Calculated properties

## ordered Ta0.5Nb0.5I3Br (space group C2, monoclinic), +1.5% uniaxial strain parallel to [010]
HSE06+D3 results
remark: doubtful
hole mass (harmonic mean over directions): 0.803 m_e

## B11 AuTi, under biaxial strain of +3% in the (110) plane
r2SCAN+rVV10 results
reflectance at 589 nm: 58.19 %
refractive index at 589 nm: 3.143
extinction coefficient at 589 nm: 3.592
refractive index at 193 nm: 1.535
extinction coefficient at 193 nm: 2.277

## hexaiodobenzene (C6I6), under biaxial strain of -1.5% in the (001) plane
TPSSh results
calculated smallest direct gap: 1.973 eV

## Al5CoCu4 (space group C2/m, monoclinic)
MACE-MPA-0 (machine-learned potential) results
shear modulus (Hill average): 63.93 GPa
Young's modulus (Hill average): 163.8 GPa
Poisson's ratio (Hill average): 0.281
longitudinal speed of sound in a polycrystal: 6.223 km/s
transverse speed of sound in a polycrystal: 3.434 km/s
elastic Debye temperature: 475.9 K

## Al5Co4Mo (space group P4/mmm, tetragonal)
MACE-MPA-0 (machine-learned potential) results
remark: without LO-TO splitting
top optical phonon: 373 cm⁻¹

## FTeY (space group P63/mmc, hexagonal), +1.2% uniaxial strain parallel to [11-20]
HSE06 results
calculated smallest direct gap: 1.740 eV
energy relative to the unstrained cell: 0.769 meV/atom
uniaxial stress, positive in tension: 0.825 GPa

## AgCr6Se8 (space group R-3, rhombohedral)
LDA results
energy of formation: -0.42 eV per atom

## MnB4 (space group Pnnm), -1.5% uniaxial strain along [001]
PBEsol results
net moment: 0.10 μB per atom

## BInN2 (space group P-3m1, trigonal)
r²SCAN results
remark: doubtful: it relaxed to a cell whose proportions differ from the given one's by over 8%
volume: 13.8 Å³ per atom

## Cs2O4U (space group I4/mmm, tetragonal)
r²SCAN results
volume: 20.7 Å³ per atom

## GeHf2Si2V (space group Cmmm, orthorhombic)
HSE06 results
energy of formation: -0.36 eV per atom

## Ag5Pt3 (space group Cmmm, orthorhombic), applied [100]–[010] shear of +4.5%
LDA results
density of states within about 0.2 eV of the Fermi level: 0.481 states/eV per atom

## Al7As4Sb3 (space group R3, rhombohedral), uniaxially strained by +2.4% along [0001], zero transverse strain
HSE06 results
mean electron mass: 0.32 electron masses

## β-quartz GeO2 (space group P6222)
PBEsol results
remark: doubtful
hole mass (harmonic mean over directions): 3.478 m_e

## BaSrPb2Te4 (space group P2/m)
RS-DDH results
calculated band gap: 2.06 eV

## Li4UO5 (space group I4/m)
SOGGA11 results
volume: 9.3 Å³ per atom

## CCuNO (space group P63mc, hexagonal)
r²SCAN results
median energy of the optical transitions: 6.881 eV

## ordered TiTa0.5Nb0.5Co6 (space group P4/mmm, tetragonal)
r2SCAN+rVV10 results
density of states within about 0.4 eV of the Fermi level: 1.006 states/eV per atom

## PbCd5Se4Te2 (space group P3m1)
r²SCAN results
lattice constant a: 4.478 Å
lattice constant c: 22.59 Å
density: 5.674 g/cm³
mean distance to the nearest neighbour: 2.719 Å

## Mg5PbSSe5 (space group R3, rhombohedral)
HSE06 results
calculated smallest direct gap: 2.873 eV

## CCuPS (space group Pm, monoclinic)
PET-OMat-S (machine-learned potential) results
energy relative to the R3m order with 40% unlike pairs: -41.27 meV/atom

## ordered In0.5Ga0.5Bi (space group C2/m, monoclinic), under biaxial strain of +1.6% in the (001) plane
r²SCAN results
calculated band gap: 0.00 eV

## V5Ge3 (space group P63/mcm), +3% biaxial strain in the (0001) plane, other dimensions held
r²SCAN results
remark: doubtful
calculated band gap: 0.00 eV
experimental value: unstrained V5Ge3 (I4/mcm): band gap 0 eV (metallic, no gap)

## Cu2S4SiZn (space group Pc, monoclinic)
evGW0@PBEsol results
calculated band gap: 2.74 eV
experimental value: Cu2S4SiZn (orthorhombic, wurtzite-derived, Pmn21): band gap 3.25 eV